{"compound": "amorphous InGaZnO4 (cooled at 3 K/ps)", "system": "O atom (neighbours Ga at 1.83 Å (which has 4 O), Zn at 1.98 Å (4 O), Zn at 2.04 Å (5 O), In at 2.63 Å (6 O)), defect-free, quenched sample 8, 1 eV broadening, energy scale calibrated to ZnO's measured peak", "method": "r²SCAN with half a core hole", "remark": "not checked against measurements; a learned potential made the glass", "peak cross-section of the O K-edge absorption (1st of 2 peaks) [Mb]": 1.11, "peak cross-section of the O K-edge absorption (2nd of 2 peaks) [Mb]": 1.28}
{"compound": "amorphous phase of In-Ga-Zn-O with 3:2:1 cation stoichiometry", "system": "O atom (neighbours Ga at 1.85 Å (which has 4 O), In at 2.12 Å (5 O), In at 2.25 Å (6 O)), non-defective cell, melt-quench realization 8, spectrum broadened by 1 eV, photon energies calibrated using the experimental ZnO peak", "method": "LAK with a full core hole on r²SCAN geometries", "remark": "not checked against measurements; a learned potential made the glass", "peak cross-section of the O K-edge absorption (1st of 4 peaks) [Mb]": 0.99, "peak cross-section of the O K-edge absorption (2nd of 4 peaks) [Mb]": 0.78, "peak cross-section of the O K-edge absorption (3rd of 4 peaks) [Mb]": 0.70, "peak cross-section of the O K-edge absorption (4th of 4 peaks) [Mb]": 0.37}
{"compound": "In-Ga-O in the amorphous phase (In:Ga at. ratio 1:1)", "system": "O atom (neighbours Ga at 2.01 Å (which has 4 O), In at 2.17 Å (5 O), In at 2.19 Å (6 O), In at 2.22 Å (5 O); 1.63 Å from the defect) at an O vacancy (charge +2; the missing O was bonded to 4 In; nearest metals In at 2.1 Å, In at 2.2 Å, In at 2.2 Å, In at 2.2 Å and Ga at 3.4 Å), 1 eV line broadening, absolute energy scale set by the measured peak of ZnO", "method": "LAK with a full core hole on r²SCAN geometries", "remark": "not checked against measurements; a learned potential made the glass", "peak cross-section of the O K-edge absorption (1st of 4 peaks) [Mb]": 1.21, "peak cross-section of the O K-edge absorption (2nd of 4 peaks) [Mb]": 0.81, "peak cross-section of the O K-edge absorption (3rd of 4 peaks) [Mb]": 0.49, "peak cross-section of the O K-edge absorption (4th of 4 peaks) [Mb]": 0.36}